First-principles data

crystal, space group, case, theory, remark, density of states within about 0.4 eV of the Fermi energy [states/eV per atom]
Hf3Cu4Si4, "C2/m, No. 12", -, DFT-PBEsol, -, 0.393
HfZrCS, "P-6m2, No. 187", -, r2SCAN+D3(BJ), -, 0.208
ordered Zr0.25Ti0.75Au, "P4mm, No. 99", "Nb_Zr, substitution level 1/4", DFT-r2SCAN, -, 0.540
ZrSnTe4, "Imma, No. 74", "V_Te^{0} (next to 2 Sn and 1 Zr), 24-site supercell", r2SCAN-L, -, 0.393
SnGe6Si, Cm, "neutral Si vacancy (next to 4 Ge), 48-atom cell", DFT-PBEsol, doubtful: it relaxed to a cell whose proportions differ from the given one's by over 8%, 0.155
VAs4, "C2/c, No. 15", -, r2SCAN+SOC, -, 0.474
ScTa2Al4, I4/mmm, "Ti substituting for Ta, 1 in 8", r2SCAN-L, -, 0.512
Ta2WMoN4, "P2/m, No. 10", "vanadium substituting for Ta (site 2 of 2), substitution level 1/8", DFT-HSE06, "doubtful: the cells may differ in a second way, such as a distortion that only some of them made, so their differences needn't come from the stated change", 0.308
Mn5Si3-type Y5Si3, -, -, v2-sregTM, -, 0.629
CuAu11Si2, "Cm, No. 8", two solute atoms near each other, r2SCAN+SOC, -, 0.308
Mo2Mn3Fe, "R-3m, No. 166", -, MGGAC, "doubtful: the average over energy may be far from the value at the Fermi level itself, and can even change the other way", 1.043
Mg2YAg, "F-43m, No. 216", "C_i^{0}, 32-site supercell", HSE12s, -, 0.444
W, Im-3m, -, OFR2, -, 0.521
Au3Cu5Sn8, P-3m1, "neutral Sn vacancy (site 4 of 4), 48-atom cell", DFT-PBEsol, -, 0.349
Nb2W5C2N5, P-6m2, "Zr substituting for W (site 1 of 3), 6.67% Zr", SCAN, -, 0.287
ZrNiSi, "Imm2, No. 44", "Zr_i^{0}, 24-site supercell", DFT-r2SCAN, -, 0.500